| Crystal | Case | Functional | Remark | Result |
|---|---|---|---|---|
| (100) face of bare copper | ordered monolayer of the thiol C7H8S (R-SH → RS* + ½ H2, R = benzyl) | BEEF-vdW on rev-vdW-DF2 geometries | not checked against measurements; without the metal adatoms that real thiolates bind; a small difference, which magnifies errors | reaction energy per additional molecule as coverage goes from 3.94 to 4.51 nm⁻² (negative if favourable) -0.8 eV; reaction energy per additional molecule as coverage goes from 4.51 to 5.26 nm⁻² (negative if favourable) 0.1 eV |
| bare NiAl(110) | ordered monolayer of the sulfonic acid C4H10O3S (R-SO3H → RSO3* + ½ H2, R = butyl) | r²SCAN+rVV10 on rev-vdW-DF2 geometries | not checked against measurements; a small difference, which magnifies errors | reaction energy per additional molecule as coverage goes from 3.46 to 4.33 nm⁻² (negative if favourable) -1.9 eV |
| bare Ag(111) | ordered monolayer of the amine C8H19N (R-NH2 → RNH2*, R = octyl) | BEEF-vdW on rev-vdW-DF2 geometries | not checked against measurements; a small difference, which magnifies errors; at one density or more, not every molecule is bonded to the surface | reaction energy per additional molecule as coverage goes from 3.97 to 4.63 nm⁻² (negative if favourable) -0.4 eV; reaction energy per additional molecule as coverage goes from 4.63 to 5.56 nm⁻² (negative if favourable) -0.9 eV |
| bare MgO(100) | ordered monolayer of the sulfonic acid C8H18O3S (R-SO3H → RSO3* + H*, R = octyl, H* on a surface anion) | BEEF-vdW on rev-vdW-DF2 geometries | not checked against measurements; a small difference, which magnifies errors | reaction energy per additional molecule as coverage goes from 3.25 to 3.79 nm⁻² (negative if favourable) 1.3 eV; reaction energy per additional molecule as coverage goes from 3.79 to 4.55 nm⁻² (negative if favourable) -3.3 eV |